Simulation summary

formula; symmetry; system; method; remark; result; expt.
BiGaNiIr; Pmn2₁, No. 31; (100) surface plane, 7.8 Å thick film; GGA-PBEsol; -; DOS near E_F (about ±0.2 eV) 0.576 states/eV per atom; -
Ag₃Ta; Pm3̄m, No. 221; -; WC; -; DOS near E_F (about ±0.2 eV) 1.868 states/eV per atom; -
V₄Ta; C2/m, No. 12; (110) surface plane, 8.1 Å thick film; GGA-PBE; -; DOS near E_F (about ±0.2 eV) 1.473 states/eV per atom; -
FeB-type TiB; -; -; PW91; -; DOS near E_F (about ±0.2 eV) 0.503 states/eV per atom; -
awaruite (FeNi₃); -; -; GGA-PBEsol; -; "DOS near E_F (about ±0.2 eV) 0.742 states/eV per atom; average Fermi velocity 2.971 10⁵ m/s; electron spin polarization in an energy window around E_F -57.47 %; maximum local spin moment 2.832 Bohr magnetons"; ordered moment = 3 μB (for Fe, ordered alloy, approximate value, neutron scattering)
GaRhNb₂; Pmmm, No. 47; -; GGA-PBE; -; DOS near E_F (about ±0.2 eV) 0.594 states/eV per atom; -
Mo; -; (111) surface plane, 4.6 Å thick film; revPBE; doubtful; DOS near E_F (about ±0.2 eV) 0.708 states/eV per atom; -
TaHfSe₄; C2/m, No. 12; 2D sheet, thickness of 2 layers; PBE+D3(BJ); doubtful; DOS near E_F (about ±0.2 eV) 0.383 states/eV per atom; -
TaTiSi₄; Amm2, No. 38; (010) surface plane, 7.1 Å thick film; GGA-PBE; -; DOS near E_F (about ±0.2 eV) 0.447 states/eV per atom; -
HfZrVSe6; P3m1; -; DFT-LDA; -; "DOS near E_F (about ±0.2 eV) 0.583 states/eV per atom; electron spin polarization in an energy window around E_F 42.74 %; maximum local spin moment 1.664 Bohr magnetons"; -
TiZrSi₂; P2₁/m, No. 11; (010) surface plane, 7.4 Å thick film; r²SCAN; -; DOS near E_F (about ±0.2 eV) 0.528 states/eV per atom; -
Re₂Hf; P6₃/mmc, No. 194; (101̄0) surface plane, 13.6 Å thick film; GGA-PBEsol; -; DOS near E_F (about ±0.2 eV) 0.770 states/eV per atom; -
ZrPtSi2; Pmc21; -; GGA-PBEsol; -; DOS near E_F (about ±0.2 eV) 0.504 states/eV per atom; -
MoTaN₂; P3̄m1, No. 164; (101̄0) surface plane, 9.9 Å thick film; GGA-PBEsol; -; DOS near E_F (about ±0.2 eV) 0.413 states/eV per atom; -
GeNiSi; F4̄3m, No. 216; (110) surface plane, 3.9 Å thick film; GGA-PBEsol; -; DOS near E_F (about ±0.2 eV) 0.394 states/eV per atom; -
Hf; -; (10-10) film, about 11 Å thick, with Sc for the outermost Hf; GGA-PBE; -; DOS near E_F (about ±0.2 eV) 1.098 states/eV per atom; -
Bi₃Se₄; R3̄m, No. 166; 2D sheet, layer number N = 1; DFT-LDA; -; DOS near E_F (about ±0.2 eV) 0.318 states/eV per atom; -
A-type Eu₂O₃; P3̄m1, No. 164; -; GGA-PBE; -; "DOS near E_F (about ±0.2 eV) 1.569 states/eV per atom; electron spin polarization in an energy window around E_F 100 %; maximum local spin moment 6.053 Bohr magnetons"; -
WAs₂; C2/m, No. 12; -; GGA-PBE; -; DOS near E_F (about ±0.2 eV) 0.409 states/eV per atom; -
L12 MgAg3; Pm-3m; (111) surface, 7.1 Å film; GGA-PBEsol; -; DOS near E_F (about ±0.2 eV) 0.448 states/eV per atom; -
Pt₂GeSi; P2₁/m, No. 11; (010) surface plane, 7.4 Å thick film; rSCAN; -; DOS near E_F (about ±0.2 eV) 0.388 states/eV per atom; -
PbSiGe₂; R3m, No. 160; (112̄0) surface plane, 8.5 Å thick film; GGA-PBE; doubtful; DOS near E_F (about ±0.2 eV) 0.244 states/eV per atom; -
SnP₃; R3̄m, No. 166; -; r²SCAN; -; DOS near E_F (about ±0.2 eV) 0.216 states/eV per atom; -
In₂Ni; I4/mcm, No. 140; (101) surface plane, 10.5 Å thick film; r²SCAN; doubtful; DOS near E_F (about ±0.2 eV) 0.574 states/eV per atom; -
Fe3Ge; Pm-3m; (111) surface, 6.2 Å film; GGA-PBE; doubtful; "DOS near E_F (about ±0.2 eV) 0.614 states/eV per atom; electron spin polarization in an energy window around E_F -31.63 %"; -
Cu3Ti-type SnCu₃; -; (100) surface plane, 8.5 Å thick film; GGA-PBEsol; -; DOS near E_F (about ±0.2 eV) 0.314 states/eV per atom; -
Sn₂InAu; -; thin (110)-oriented layer, thickness ≈ 7 Å, indices referred to the ordered cell, Cu substituted for the outermost In; GGA-PBE; doubtful; DOS near E_F (about ±0.2 eV) 0.558 states/eV per atom; -
B19 IrMo; -; -; GGA-PBE; -; "DOS near E_F (about ±0.2 eV) 0.691 states/eV per atom; average Fermi velocity 5.365 10⁵ m/s"; -
Sn₂VSSe₅; Cm, No. 8; 2D sheet, thickness of 2 layers; r2SCAN+rVV10; -; DOS near E_F (about ±0.2 eV) 0.276 states/eV per atom; -
V₂CN; P4/mmm, No. 123; -; GGA-PBEsol; -; "DOS near E_F (about ±0.2 eV) 0.668 states/eV per atom; average Fermi velocity 4.550 10⁵ m/s"; -
Co; Fd-3m; -; GGA-PBE; -; "DOS near E_F (about ±0.2 eV) 1.098 states/eV per atom; electron spin polarization in an energy window around E_F -74.52 %; maximum local spin moment 1.898 Bohr magnetons"; Co (phase not stated): ordered moment = 1.71 μB (for Co, spin moment, 3d plus 4s, neutron diffraction)
MoSi2-type PdTi₂; I4/mmm, No. 139; -; DFT-LDA; -; "DOS near E_F (about ±0.2 eV) 0.668 states/eV per atom; average Fermi velocity 3.997 10⁵ m/s"; -